Task: estimate the r2SCAN+rVV10 result for the reaction O-AlEt2* + H2O2 → O-AlEt(OOH)* + C2H6 (co-reactant's ligand exchange; following O-H* + AlEt3 → O-AlEt2* + C2H6; the grafted Al is bonded to one O and one OH of the surface) on α-cristobalite SiO2(101) with 4.9 single silanols per nm² (1.63 nm² cell).
Answer: highest occupied level of the slab (after the step, with any gaseous product gone, relative to vacuum) -7.00 eV, lowest unoccupied level of the slab (after the step, with any gaseous product gone, relative to vacuum) -2.70 eV and change in the cell's outward dipole (after the step, with any gaseous product gone, from the surface before the step) 0.06 e Å

Task: estimate the r2SCAN+rVV10 result for the etch step (*N)SiF3 + HF(g) + H2O(g) → *NH + H2O(g) + SiF4(g) (HF breaking the last Si-N back bond, with H2O as the proton's relay; once the site has reacted with 2 HF) on a-Si3N4 surface at coverages of 4.3 nm⁻² for NH2 and 4.3 nm⁻² for NH (scission of the 1.68 Å bond at the Si with starting bonds Si-F 1.57, 1.58, 1.59 Å and Si-N 1.68 Å, in-plane cell area 1.16 nm²) (remark: its edge-sharing tetrahedra may be unusually reactive; one patch of a glass that a learned potential made; one site of one small amorphous model; the reference surface relaxed to a lower form; the surface is metastable, as it has a lower form).
Answer: highest occupied level of the slab (after the step, with any gaseous product gone, relative to vacuum) -4.79 eV, lowest unoccupied level of the slab (after the step, with any gaseous product gone, relative to vacuum) -0.76 eV and change in the cell's outward dipole (after the step, with any gaseous product gone, from the surface before the step) 0.20 e Å

Task: estimate the r2SCAN+rVV10 result for the etch step (*Si)2(*SiH)SiH + F2(g) → (*Si)(*SiH)SiHF + *SiF (F2 breaking the Si-Si back bond; doped with P; P in place of a subsurface Si, two bonds from the site) on (2×1) Si(100) with one hydrogen atom chemisorbed on each atom of the surface dimers (in-plane cell area of 1.18 nm²) (remark: for very heavy doping, and the dopant's effect is uncertain by about 0.1 eV; its k-points omit Γ, so the gap may be too wide).
Answer: highest occupied level of the slab (after the step, with any gaseous product gone, relative to vacuum) -3.88 eV and lowest unoccupied level of the slab (after the step, with any gaseous product gone, relative to vacuum) -3.76 eV